According to DFT-LDA, a Ga-for-Zn substitution (GaZn) in rhombohedral PdZnAl₄ intermetallic (R3̄m, #166) (1 in 4) has a N(E) within ~0.4 eV of E_F of 0.308 states/eV per atom.

According to rev-vdW-DF2, trigonal Se2 Ta1 Te2 W1 (P3m1, #156) has a N(E) within ~0.4 eV of E_F of 0.435 states/eV per atom.

According to r2SCAN+rVV10, a Bi-for-Te substitution (BiTe) (site 4 of 5) in trigonal S1 Te5 Zr3 (P3m1, #156) (1 in 20) has a N(E) within ~0.4 eV of E_F of 0.305 states/eV per atom.

According to GGA-PBEsol, an O-for-C substitution (OC) (site 2 of 6) in monoclinic hafnium tantalum niobium carbide Hf₂Ta₃NbC₆ (Pm, #6) (1 in 12) has a N(E) within ~0.4 eV of E_F of 0.262 states/eV per atom.

According to GGA-PBE, rhombohedral C1 Hf1 N1 Zr1 (R3m, #160) has a N(E) within ~0.4 eV of E_F of 0.241 states/eV per atom.

At the RPBE level, a P-for-C substitution (PC) in tetragonal titanium carbide Ti₂C (I4₁/amd, #141) (1 in 8) shows a N(E) within ~0.4 eV of E_F of 0.595 states/eV per atom.

According to GGA-PBEsol, tetragonal As1 Ga3 N2 (I4̄m2, #119) has a N(E) within ~0.4 eV of E_F of 0.092 states/eV per atom.

At the GGA-PBEsol level, a neutral Ta-on-Al antisite (site 1 of 2) in TaTiAl6 (P-6m2) (24-atom cell) shows a N(E) within ~0.4 eV of E_F of 0.569 states/eV per atom.

At the PBE+D3(BJ) level, a S-for-Se substitution (SSe) (site 1 of 4) in orthorhombic niobium tungsten molybdenum selenide NbW₂MoSe₈ (Pmm2, #25) (1 in 16) shows a N(E) within ~0.4 eV of E_F of 0.281 states/eV per atom.

According to GGA-PBE, Pt substituting for Ag (site 1 of 2) in 4H-Ag (P63/mmc) (25% Pt) has a N(E) within ~0.4 eV of E_F of 0.349 states/eV per atom.

At the r2SCAN+D3(BJ) level, an I-for-Te substitution (ITe) (site 8 of 8) in monoclinic ordered W₀.₇₅Mo₀.₂₅Te₂ (Pm, #6) (1 in 16) shows a N(E) within ~0.4 eV of E_F of 0.255 states/eV per atom.

At the GGA-PBE level, the neutral Sc vacancy (VSc) in rock-salt ScP (Fm3̄m, #225) (32-atom cell) shows a N(E) within ~0.4 eV of E_F of 0.252 states/eV per atom.

According to GGA-PBEsol, Hf substituting for Nb (site 2 of 2) in TaNb2CN2 (Imm2) (under +1.5% of biaxial strain in the (001) plane (on the ordered crystal's own axes), 10% Hf) has a N(E) within ~0.4 eV of E_F of 0.369 states/eV per atom.

According to GGA-PBEsol, orthorhombic hafnium molybdenum arsenide HfMoAs₂ (Imm2, #44) has a N(E) within ~0.4 eV of E_F of 0.277 states/eV per atom.

At the GGA-PBE level, a neutral Nb vacancy in HfNbC2 (P4/mmm) (32-atom cell) shows a N(E) within ~0.4 eV of E_F of 0.261 states/eV per atom.

According to LAK, Cu substituting for Pd in delafossite PdCoO2 (R-3m) (25% Cu) has a N(E) within ~0.4 eV of E_F of 0.185 states/eV per atom.

At the GGA-PBEsol level, a Fe-for-Ru substitution (FeRu) in orthorhombic Ru₂NiAl₃ intermetallic (Cmmm, #65) (25% Fe) (remark: doubtful) shows a N(E) within ~0.4 eV of E_F of 0.412 states/eV per atom.

At the r²SCAN level, a S-for-N substitution (S(N)) in hexagonal vanadium nitride VN (P6₃/mmc, #194) (25% S) shows a N(E) within ~0.4 eV of E_F of 0.633 states/eV per atom.

According to GGA-PBE, a Fe-for-Co substitution (FeCo) in hexagonal cobalt telluride CoTe (P6₃/mmc, #194) (12.5% Fe) (remark: doubtful: the average over energy may be far from the value at the Fermi level itself, and can even change the other way) has a N(E) within ~0.4 eV of E_F of 0.872 states/eV per atom.

According to r²SCAN, a Zr-for-Ta substitution (ZrTa) in monoclinic hafnium tantalum carbide HfTa₂C₃ (C2/m, #12) (1 in 10) has a N(E) within ~0.4 eV of E_F of 0.256 states/eV per atom.

At the r²SCAN level, tetragonal strontium vanadium ruthenium oxide Sr₃VRuO₇ (I4mm, #107) shows a N(E) within ~0.4 eV of E_F of 0.228 states/eV per atom, a near-E_F spin polarization of 9.63 % and a largest atomic spin magnetic moment of 0.932 Bohr magnetons.

According to GGA-PBE, a Fe-for-Ni substitution (FeNi) (next to 2 Ge and 1 Si) in orthorhombic Ge1 Ni2 Si1 Sr2 (Pmm2, #25) (25% Fe) has a N(E) within ~0.4 eV of E_F of 0.776 states/eV per atom, a near-E_F spin polarization of 3.62 %, a net spin magnetisation per cell of 1.433 Bohr magnetons and a largest atomic spin magnetic moment of 2.399 Bohr magnetons.

At the PBE+D3 level, a Cu-for-Mg substitution (CuMg) (site 7 of 7) in orthorhombic Mg₁₄ZnGa intermetallic (Amm2, #38) (1 in 28) shows a N(E) within ~0.4 eV of E_F of 0.342 states/eV per atom.

According to GGA-PBEsol, SnSi3 (P3m1) has a N(E) within ~0.4 eV of E_F of 0.078 states/eV per atom.

According to LAK, monoclinic hafnium titanium vanadium oxide HfTiV₂O₈ (Pm, #6) has a N(E) within ~0.4 eV of E_F of 0.105 states/eV per atom, a near-E_F spin polarization of 99.66 % and a largest atomic spin magnetic moment of 1.062 Bohr magnetons.

According to GGA-PBEsol, RhCo2Ni (Pmm2) has a N(E) within ~0.4 eV of E_F of 1.163 states/eV per atom, a near-E_F spin polarization of -40.44 % and a largest atomic spin magnetic moment of 1.843 Bohr magnetons.

At the TPSS level, a neutral Bi vacancy in YRuBi (F-43m) (24-atom cell) shows a N(E) within ~0.4 eV of E_F of 0.992 states/eV per atom.

According to GGA-PBEsol, a La-for-Sm substitution (LaSm) in cubic samarium oxide SmO (Fm3̄m, #225) (25% La) (remark: doubtful) has a N(E) within ~0.4 eV of E_F of 2.001 states/eV per atom and a near-E_F spin polarization of 88.26 %.

According to GGA-PBE, hexagonal molybdenum ruthenium silicide MoRu₃Si₄ (P6̄m2, #187) has a N(E) within ~0.4 eV of E_F of 0.524 states/eV per atom.

According to GGA-PBE, a P-for-C substitution (PC) in rhombohedral ordered Zr₀.₅Ti₀.₅C (R3̄m, #166) (12.5% P) has a N(E) within ~0.4 eV of E_F of 0.217 states/eV per atom.

According to revTPSS, tetragonal RuAl intermetallic (P4/mmm, #123) (under +3% of biaxial strain in the (001) plane) has a N(E) within ~0.4 eV of E_F of 0.749 states/eV per atom.

At the GGA-PBEsol level, orthorhombic chromium tungsten nitride CrWN₂ (Pmm2, #25) shows a N(E) within ~0.4 eV of E_F of 0.628 states/eV per atom.